Task: estimate the LAK result for CuSe2 [Pnnm] (r²SCAN geometry, c < a < b setting).
Answer: product ρλ of resistivity and mean free path (constant mean free path, along a) 11.2 ×10⁻¹⁶ Ω m², product ρλ of resistivity and mean free path (constant mean free path, along b) 16.0 ×10⁻¹⁶ Ω m², product ρλ of resistivity and mean free path (constant mean free path, along c) 14.7 ×10⁻¹⁶ Ω m² and product ρλ of resistivity and mean free path (constant mean free path, from the conductivity's mean over directions) 13.6 ×10⁻¹⁶ Ω m²

Task: estimate the RPBE//r²SCAN+rVV10 result for the reaction O-H* + ZrCl4 → O-ZrCl3* + HCl (first ligand exchange) on hydroxylated α-Al2O3(0001), with 15.3 bridging OH per nm² (1.37 nm² cell) (remark: not checked against measurements).
Answer: adsorption energy before reaction (negative if bound) -0.63 eV and reaction energy (from the separated reactants to the separated products, at the best site found) -0.56 eV

Task: estimate the r²SCAN-D4//PBE0-D3(BJ) result for the gas-phase reaction CH3CHCHN(CH3)CH3 → HN(CH3)2 + CH3CCH (remark: not checked against measurements).
Answer: reaction enthalpy at 298 K 158.3 kJ/mol

Task: estimate the HSE06-D3(BJ)//r²SCAN+rVV10 result for trimethylamine adsorbed on non-crystalline HfO2 with 6.7 surface OH groups per square nanometer (simulation cell cross-section 1.19 nm²) (remark: not checked against measurements; one patch of a glass that a learned potential made).
Answer: molecular adsorption energy (negative if bound) -1.22 eV